Compound  Symmetry  System  Method  Result
Ti2Ru2PtTe (titanium ruthenium platinum telluride)  No. 139  (001) surface plane, slab: large  RPBE  RPBE adsorption energy of H 0.06 eV; RPBE adsorption energy of OOH 4.43 eV; energy of adsorption of H minus that of OOH using the Hammer–Hansen–Nørskov revised PBE (RPBE) functional -4.37 eV
bastnäsite CFLaO3  -  -  r2SCAN, of the electrons alone, at long wavelengths  refractive index (RI) 1.779; optical birefringence 0.105
CuGaS3SeSn  No. 7  -  hybrid DFT (HSE06)  net magnetization 0.00 μB/atom
intermetallic MnCo3  No. 225  -  DFT (r2SCAN)  incompressibility 186 GPa